Simulation summary

formula  functional  remark  base-10 logarithm of the desorption rate constant in s⁻¹ at 200 °C  base-10 logarithm of the desorption rate constant in s⁻¹ at 300 °C  base-10 logarithm of the desorption rate constant in s⁻¹ at 400 °C
CH3C(CH3)NCCH on the Co/Si-terminated (100) surface of CoSi  detailed balance with unit sticking on r2SCAN+rVV10//rev-vdW-DF2  the same calculation in rev-vdW-DF2 missed its lab check on binding energies; the slab's lower magnetic state isn't used  -9.8  -4.7  -1.1
Si2H6 adsorbed on Mo(111)  detailed balance with unit sticking on optB88-vdW//rev-vdW-DF2  the same calculation in rev-vdW-DF2 missed its lab check on binding energies; some starts fell apart, so it may be short-lived  -3.2  0.3  2.7
CO adsorbed on Ru(10-11)  detailed balance with unit sticking on optB88-vdW//rev-vdW-DF2  the same calculation in rev-vdW-DF2 missed its lab check on binding energies  -5.6  -1.8  0.7
C2H2 adsorbate on NbSi2(10-12), Si-terminated  detailed balance with unit sticking on optB88-vdW//rev-vdW-DF2  the same calculation in rev-vdW-DF2 missed its lab check on binding energies  -9.9  -5.2  -1.9
atomic F adsorbed on Si-terminated C54-TiSi2(111)  detailed balance with unit sticking on RPBE//rev-vdW-DF2  the same calculation in rev-vdW-DF2 missed its lab check on binding energies  -34.9  -26.3  -20.3
adsorbed CH3 on Rh(111)  detailed balance with unit sticking on RPBE//rev-vdW-DF2  the same calculation in rev-vdW-DF2 missed its lab check on binding energies  2.0  4.5  6.2
TaCl4 adsorbate on TaSi2(10-12), Si-terminated  detailed balance with unit sticking on RPBE//rev-vdW-DF2  the same calculation in rev-vdW-DF2 missed its lab check on binding energies; some starts fell apart, so it may be short-lived  9.3  10.8  11.9
CH3I on the Ni/Si-terminated (111) surface of NiSi  detailed balance with unit sticking on rev-vdW-DF2  this method missed its lab check on binding energies  8.9  9.9  10.6
cyclo[CH(SiH3)CHCHCHCH]* on Si-terminated IrSi(011) (lattice axes b < a < c)  detailed balance with unit sticking on rev-vdW-DF2  this method missed its lab check on binding energies; some starts fell apart, so it may be short-lived  1.3  4.3  6.4
SiCl3CH2CHCH2 adsorbed at the (011) face of PtSi with Si termination (axis convention b < a < c)  detailed balance with unit sticking on r2SCAN+rVV10//rev-vdW-DF2  the same calculation in rev-vdW-DF2 missed its lab check on binding energies  -2.5  1.3  3.9
CH3CHCH2 adsorbed on the Si-terminated (112) surface of tetragonal MoSi2  detailed balance with unit sticking on optB88-vdW//rev-vdW-DF2  the same calculation in rev-vdW-DF2 missed its lab check on binding energies  5.2  7.4  8.9
adsorbed I atom on Ti5Si3(0001) with mixed Si–Ti termination  detailed balance with unit sticking on RPBE//rev-vdW-DF2  the same calculation in rev-vdW-DF2 missed its lab check on binding energies; its magnetic state may differ from rev-vdW-DF2's; the program warned about an electronic state  -21.6  -15.3  -11.0
SiH4 adsorbed on the Si-terminated (112) surface of tetragonal WSi2  detailed balance with unit sticking on rev-vdW-DF2  this method missed its lab check on binding energies  11.5  11.7  11.8
H2O adsorbate on CoSi2(111), Si-terminated  detailed balance with unit sticking on optB88-vdW//rev-vdW-DF2  the same calculation in rev-vdW-DF2 missed its lab check on binding energies  12.3  12.7  12.9
cyclo[CH(SiCl3)CHCHCHCH] adsorbed on the mixed Ru/Si-terminated (110) surface of CsCl-type RuSi  detailed balance with unit sticking on r2SCAN+rVV10//rev-vdW-DF2  the same calculation in rev-vdW-DF2 missed its lab check on binding energies  3.3  6.0  7.9
adsorbed HCHO on W(110)  detailed balance with unit sticking on rev-vdW-DF2  this method missed its lab check on binding energies  -8.6  -4.1  -1.0
AlCl3 on the Al/Co-terminated (110) surface of CoAl  detailed balance with unit sticking on RPBE//rev-vdW-DF2  the same calculation in rev-vdW-DF2 missed its lab check on binding energies; some starts fell apart, so it may be short-lived  6.6  8.2  9.3
Ni(CO)4 adsorbed on Ni-terminated δ-Ni2Si(100) (axes b < a < c)  detailed balance with unit sticking on r2SCAN+rVV10//rev-vdW-DF2  the same calculation in rev-vdW-DF2 missed its lab check on binding energies; some starts fell apart, so it may be short-lived  -6.0  -2.0  0.7
adsorbed SiH3Cl on Ir(111)  detailed balance with unit sticking on optB88-vdW//rev-vdW-DF2  the same calculation in rev-vdW-DF2 missed its lab check on binding energies; some starts fell apart, so it may be short-lived  10.7  11.4  11.8
SiF2I2 adsorbate on NiSi2(111), Si-terminated  detailed balance with unit sticking on rev-vdW-DF2  this method missed its lab check on binding energies  12.5  13.2  13.7
MoO2Br2* on the Mo/N-terminated β-Mo2N(001) surface  detailed balance with unit sticking on RPBE//rev-vdW-DF2  the same calculation in rev-vdW-DF2 missed its lab check on binding energies  -18.9  -12.3  -7.8
CO2 adsorbed on (10-11)-oriented ε-TaN terminated by nitrogen atoms  detailed balance with unit sticking on RPBE//rev-vdW-DF2  the same calculation in rev-vdW-DF2 missed its lab check on binding energies  0.3  3.2  5.2
AlH3(N(CH3)3) adsorbed on Al-terminated Al3Ti(110)  detailed balance with unit sticking on optB88-vdW//rev-vdW-DF2  the same calculation in rev-vdW-DF2 missed its lab check on binding energies  3.5  6.0  7.7
Al(CH2CHCH2)Cl2 adsorbed on Al/Ir-terminated IrAl(110)  detailed balance with unit sticking on RPBE//rev-vdW-DF2  the same calculation in rev-vdW-DF2 missed its lab check on binding energies  5.1  7.6  9.3